Task: estimate the ωB97X-D3(BJ) result for gaseous BCl3(py)⁺ (doublet, cation of: trichloro(pyridine)boron).
Answer: net Hirshfeld charge on the B atom 0.13 e, algebraically smallest Hirshfeld charge of an individual chlorine atom -0.03 e, highest Hirshfeld charge on any Cl atom 0.15 e, Hirshfeld charge on the pyridine ligand 0.60 e, Hirshfeld spin population ρ_spin(B) 0.02 and least positive Hirshfeld spin population of any chlorine atom 0.00

Q: What does optB88-vdW//r2SCAN+rVV10 give for the reaction MoO2Cl2 → MoO2Cl* + Cl* at a full inhibitor layer of pivalic acid (bound by tBuCOOH → C5H9O* + O* + ½ H2; 2.6 per nm²) on pristine Mo(110) (cell footprint 1.54 nm²) (remark: not checked against measurements)?
A: The reaction energy to the adsorbed products, relative to the separated reactants is -1.16 eV.

Task: estimate the scalar-relativistic ωB97M-V result for an isolated pair of neutral In and I atoms (lowest electronic state found, relative to the separate atoms) (remark: not checked against measurements).
Answer: pair potential V(r) at r = 0.35 Å 9486.8 eV, pair potential V(r) at r = 0.4 Å 6626.4 eV, pair potential V(r) at r = 0.45 Å 4812.2 eV, pair potential V(r) at r = 0.5 Å 3570.5 eV, pair potential V(r) at r = 0.6 Å 2023.6 eV and pair potential V(r) at r = 0.7 Å 1186.5 eV

Task: estimate the transition-state theory on r2SCAN-D4//PBE0-D3(BJ) with Lindemann falloff result for the gas-phase reaction Nb(N(CH3)2)5 → Nb(CH3NCH2)(N(CH3)2)3 + HN(CH3)2 (remark: the same calculation in ωB97M-V missed its lab check on main-group rates).
Answer: log10(k_uni/s⁻¹) at 300 °C, 100 Pa N2 buffer gas 2.3

Q: What does HSE06 at r2SCAN's lattice give for a complex of carbon substituting for oxygen and magnesium substituting for silicon in α-quartz O2Si (space group P3_221, No. 154) (charge +1, C1 symmetry, local vibrational mode: the only one, mainly a stretch of O-C) (remark: its lab check passed, but had no case like this; may lie within the host's longitudinal optical band)?
A: The harmonic frequency calculated in the 72-atom host supercell with one k-point is 1329 cm⁻¹.

Q: What does harmonic transition-state theory on RPBE//rev-vdW-DF2 give for the reaction Al(N(CH3)2)3I* → Al(N(CH3)2)2I* + N(CH3)2* on Al-terminated γ-TiAl(110)?
A: The log10 of the forward rate constant in s⁻¹ at 200 °C is 7.5, the log10 of the forward rate constant in s⁻¹ at 300 °C is 8.5, the log10 of the forward rate constant in s⁻¹ at 400 °C is 9.2 and the log₁₀(k_−1/s⁻¹), reverse step, per site with θ = 1 for each reacting adsorbate, T = 300 °C is 1.3.

Q: What does DFT (r2SCAN) give for a Zn atom (bonded to 4 O; 3.77 Å from the defect) at interstitial H (charge -1; as H on metal; nearest metals Zn at 1.6 Å, In at 2.3 Å, In at 2.5 Å, Zn at 2.8 Å and In at 3.1 Å) in amorphous InZnO_x (In/Zn = 1/2) (remark: such values missed their lab check; a learned potential made the glass; the structure isn't a minimum in HSE06; usually not the lowest form at this charge; includes a lasting rearrangement of the glass)?
A: The ⁶⁷Zn quadrupole coupling C_Q (eQV_zz/h) is -14.0 MHz and the asymmetry parameter of the nuclear quadrupole interaction is 0.57.

Task: estimate the r2SCAN-D4//ωB97X-D3(BJ) result for the formation of the loosely bound complex Cu(OH2)⁻ and a free Cl atom by DEA to CuCl(OH2) in the gas phase (remark: not checked against measurements).
Answer: 0 K thermochemical threshold energy 3.40 eV

Q: What does transition-state theory on rev-vdW-DF2//r2SCAN+rVV10 give for the reaction Si (adatom) + Ge (top layer) → Si (top layer) + Ge (adatom) (an adatom's exchange into the top layer) on clean Si(001)-(2×1) surface with Ge as the topmost atomic layer (cell cross-section 2.36 nm² parallel to the surface) (remark: not checked against measurements)?
A: The log10 of the rate constant in s⁻¹ at 400 °C is 7.2, the log10 of the rate constant in s⁻¹ at 600 °C is 8.6, the log10 of the rate constant in s⁻¹ at 800 °C is 9.4 and the log10 of the rate constant in s⁻¹ at 1000 °C is 10.0.

Q: What does PBE0-D3(BJ) on r2SCAN+rVV10 geometries give for the reaction La-O + HF → La-F + H-O of one molecule with one La-O bond in vitreous La2O3 (at one representative 2.46 Å La–O bond, attacked La coordinated by 7 O, leaving O by 4 La at 104°, 106° and 135° to that bond) (remark: the same calculation in r2SCAN+rVV10 missed its lab check on reaction energies; a learned potential made the glass; other bonds change too; the search is unsure in glasses with a metal; the molecule falls apart with no barrier)?
A: The reaction energy ΔE referenced to the isolated molecule and the bare glass, negative if favorable is -1.54 eV.

Task: estimate the rev-vdW-DF2 result for SiCl4 adsorbed on bare Re(0001) (coverage 0.95 per nm², intact) (remark: the same calculation in r2SCAN+rVV10 missed its lab check; at best metastable, as a reacted form is lower in r2SCAN+rVV10).
Answer: adsorption energy (negative if bound) -0.63 eV

Q: What does DFT (r2SCAN) give for copper substituting for hafnium in m-HfO2 (μ_tot(q = -2) = 1 μB, μ_tot(q = -3) = 0 μB)?
A: The total mass-weighted distortion ΔQ (-2/-3) is 2.64 amu^½ Å and the ΔR_max between charge states -2 and -3 is 0.27 Å.

Task: estimate the LDA on r2SCAN+rVV10 geometries result for a free-standing (111) film of 5 cation layers cut from cubic P-43m ZrO2 (with 1 HF taken up on each face per 45 Å² cell) (remark: not checked against measurements; the film left that phase as it relaxed, and what it became depends on the search).
Answer: slab energy in excess of the bulk crystal and free HF at 0 K, divided by the total area of both surfaces 0.476 J/m^2 and energy above the monoclinic bulk (space group P21/c), with HF referenced to the free molecule at 0 K 199.0 meV per cation

Q: What does DFT (r2SCAN) give for O on N's site in a stack of amorphous HfO2 and amorphous SiO2 between TiN(001) electrodes with 1.7 more O per nm² (in the electrode's outer plane at interface 1 (with the amorphous HfO2), at a site bonded to 5 Ti, 8.6×10¹³ per cm²) (remark: one site in one model)?
A: The distance from the O atom to its nearest bonded neighbour, Ti is 2.08 Å and the atoms-in-molecules (AIM) net charge on the oxygen atom is -1.39 e.

Q: What does a collision-limit estimate on CCSD(T)//PBE0-D3(BJ) give for the gas-phase reaction Pt(C5Me5)Me3 → PtMe3 + C5Me5 (remark: not checked against measurements)?
A: The log10 k∞ (s⁻¹), upper bound, 200 °C is -15.4, the log10 k∞ (s⁻¹), upper bound, 300 °C is -9.0 and the log10 k∞ (s⁻¹), upper bound, 400 °C is -4.5.

Task: estimate the DFT (r2SCAN) result for an H atom (neighbours Ga at 1.55 Å (which has 3 O); nearest O at 2.81 and 2.82 Å) at an O vacancy holding two H (charge +1; as two H on metals; the missing O was bonded to 1 In and 2 Ga; nearest metals Ga at 1.8 Å, In at 2.4 Å, In at 3.1 Å, Ga at 3.3 Å and Ga at 3.4 Å) in amorphous InGaO_x (In/Ga = 1/2) (remark: a learned potential made the glass; this form is never the stable one in HSE06).
Answer: A_iso(¹H) 22.5 MHz, weakest principal hyperfine coupling to the hydrogen-1 nucleus 20.3 MHz, middle eigenvalue of the ¹H hyperfine matrix (ordered by magnitude) 20.8 MHz and largest-magnitude eigenvalue of the ¹H hyperfine matrix 26.5 MHz

Task: estimate the HSE06 (partly with r2SCAN force constants) + T-matrix and Boltzmann transport result for hafnium substituting for gallium in GaInO4Zn (space group R3m, No. 160) (ordered model, q = +1, n_def = 1×10²⁰ cm⁻³, without phonon-carrier scattering) (remark: the same calculation in r2SCAN missed its lab check on dopants that give free carriers; the defect's scattering is probably a little low; the real, disordered material conducts heat much less well).
Answer: mean phonon relaxation rate due to defect scattering at 0.5 THz 0.017 ns⁻¹, mean phonon relaxation rate due to defect scattering at 1 THz 0.32 ns⁻¹, mean phonon relaxation rate due to defect scattering at 1.5 THz 2.1 ns⁻¹, mean phonon relaxation rate due to defect scattering at 2 THz 9.7 ns⁻¹, mean phonon relaxation rate due to defect scattering at 3 THz 45 ns⁻¹ and mean phonon relaxation rate due to defect scattering at 4 THz 43 ns⁻¹

Task: estimate the LAK ΔSCF on r2SCAN geometries result for a W atom (bonded to 1 O at 2.05 Å and 6 W at 2.51 to 3.00 Å; 0.4 Å into the electrode from the electrode's outer plane) in a stack of amorphous HfO2 between W(110) electrodes with 6.2 more O per nm² (remark: atoms' shifts narrowly missed their lab check; one small model of the interface; the stack has a lower, rebuilt form).
Answer: Fermi-level-referenced W 4f7/2 binding energy (calibrated with one measured line) 30.75 eV and W 4f core-level shift relative to the mean binding energy inside the electrode -0.41 eV

Task: estimate the DFT (PBEsol) result for Ag2CdMg (space group Fm-3m, No. 225) (DFT-r2SCAN optimised crystal structure).
Answer: resistivity–mean free path product, constant-λ approximation 9.34 ×10⁻¹⁶ Ω m²

Q: What does DD-RSH-CAM give for an interstitial chromium atom in alpha-Ga2O3 (remark: a lower state may be missing; less sure for a partly filled d or f shell; the host's gap may be too wide; this method missed its lab check)?
A: The (4+/3+) transition level above the valence band is 0.69 eV, the (4+/3+) transition level below the conduction band is 5.21 eV, the (3+/2+) triple donor level above the valence band is 5.02 eV and the (3+/2+) triple donor level below the conduction band is 0.89 eV.

Task: estimate the DFT (PBEsol) result for Cu4InSc (space group F-43m, No. 216) (DFT-r2SCAN optimised crystal structure).
Answer: resistivity–mean free path product, constant-λ approximation 106 ×10⁻¹⁶ Ω m²

Q: What does harmonic transition-state theory on r2SCAN+rVV10//rev-vdW-DF2 give for CHOH* → CH* + OH* on Si-terminated NbSi2(10-12) (remark: the same calculation in rev-vdW-DF2 missed its lab check on barriers)?
A: The log₁₀(k_−1/s⁻¹), reverse step, per site with θ = 1 for each reacting adsorbate, T = 300 °C is -10.9.

Task: estimate the B3LYP-D4/C-PCM with 12 explicit outer waters result for [Hf(C2H3O2)(OH)(H2O)4]²⁺(aq) (pentagonal bipyramidal, singlet, ligand bound by 2 carboxyl O; ligand, in any protonation state: acetate).
Answer: avg. d(Hf–O_carboxyl) 2.260 Å, ⟨r(Hf–OOH)⟩ 1.943 Å, average Hf–OH₂ bond length 2.207 Å, number of solute–outer water hydrogen bonds with the solute as donor 9 and number of H-bonds accepted by the solute from the outer waters 2

Task: estimate the hybrid DFT (HSE06) result for an intralayer Cu interstitial in free-standing monolayer InSe (remark: a charge is only barely stable).
Answer: stable charge state at midgap Fermi level 1 e, highest stable charge state 1 e and q_min (stable charge states) -1 e

Q: What does r2SCAN+rVV10 give for tetragonal (P42/nmc) Hf0.5Zr0.5O2 with Y on 3.12% of the cation sites, Gd on 3.12% of the cation sites and compensating vacancies on 1.56% of the O sites (stress-free, one quasi-random Hf15Zr15YGdO63 cell)?
A: The ECN(Y) is 7.6, the average bond distance of Y to its bonded neighbors is 2.308 Å, the ECN(Hf) is 6.6, the average bond distance of Hf to its bonded neighbors is 2.137 Å, the ECN(Zr) is 6.9 and the average bond distance of Zr to its bonded neighbors is 2.162 Å.

Task: estimate the scalar-relativistic CCSD(T) result for the oxygen–tantalum neutral-atom pair in isolation (most stable electronic state found, E = 0 for the dissociated atoms) (remark: not checked against measurements).
Answer: pair potential V(r) at r = 0.2 Å 9166.4 eV, pair potential V(r) at r = 0.25 Å 5599.7 eV, pair potential V(r) at r = 0.3 Å 3634.3 eV, pair potential V(r) at r = 0.35 Å 2424.3 eV, pair potential V(r) at r = 0.4 Å 1663.3 eV and pair potential V(r) at r = 0.45 Å 1176.4 eV

Task: estimate the rev-vdW-DF2 result for the reaction Ru(C6H6)(tmm)* + O* → Ru(CH2C(CH)CH2)(C6H6)* + OH* on Ru(0001) (tmm: trimethylenemethane).
Answer: C-H separation at the saddle point for the dissociating bond 1.52 Å, length of the forming H-O bond in the transition state 1.30 Å, rigid-slab imaginary frequency at the first-order saddle point, given as a positive number 1485 cm⁻¹, Bader charge on the adsorbate in the transition state (net) -0.66 e and zero-point vibrational energy correction to the forward reaction barrier -0.13 eV

Task: estimate the rev-vdW-DF2 result for solid Zr(C7H13N2)2(NMe2)2 (C7H13N2 has SMILES CN=C(C)C=C(C)[N-]C) (molecular solid, space group: P21/c, formula units per primitive cell: 4).
Answer: average length of the Zr–N bonds 2.228 Å, shortest intermolecular H···H distance 2.09 Å, nearest C–H distance between neighboring molecules 2.78 Å and shortest intermolecular C···C distance 3.49 Å

Task: estimate the r2SCAN+rVV10 result for HNEtMe adsorbed on Si(100)-(2×1), with one Cl on each dimer atom (adsorbed as the whole molecule, 0.85 per square nanometre).
Answer: surface deformation energy 0.01 eV, adsorbate contribution to the deformation energy 0.00 eV, interaction energy of the strained adsorbate and surface in the distortion/interaction analysis -0.32 eV and ΔEc,nl on adsorption (nonlocal dispersion term) -0.19 eV

Q: What does binary-encounter-Bethe (BEB) theory on Hartree-Fock orbitals with an ωB97M-V threshold give for gaseous GaF2(OH) (name: difluoro(hydroxo)gallium) (remark: not checked against measurements)?
A: The σ_ion (total, electron impact, 15 eV) is 0.104 Å², the σ_ion (total, electron impact, 20 eV) is 0.817 Å², the σ_ion (total, electron impact, 30 eV) is 2.63 Å², the σ_ion (total, electron impact, 50 eV) is 4.64 Å², the σ_ion (total, electron impact, 70 eV) is 5.55 Å² and the σ_ion (total, electron impact, 100 eV) is 6.00 Å².

Task: estimate the RPBE at r2SCAN's lattice result for a complex of boron substituting for silicon and a nitrogen vacancy in sinoite (N2OSi2) (charge 0, C1 symmetry, local vibrational mode: the 2nd highest of 2, mostly of atoms other than the defect's B, in a phonon gap) (remark: its lab check passed, but had no case like this; may lie within the host's longitudinal optical band).
Answer: harmonic vibrational frequency 777 cm⁻¹

Q: What does ωB97M-V//ωB97X-D3(BJ) give for gaseous AlMe(SiH3) (name: methyl(silyl)aluminium) (remark: not checked against measurements)?
A: The vertical ionisation energy (VIE) is 6.91 eV, the IP_ad is 6.06 eV, the EA_v is 0.92 eV, the AEA is 1.42 eV and the VDE of the anion is 1.74 eV.